Simulation summary

With r²SCAN+rVV10, we obtain for a neutral Cd vacancy (VCd) in As4Cd2SiSn (I-4, #82) a change in net magnetic moment per vacancy of 0.00 μ_B.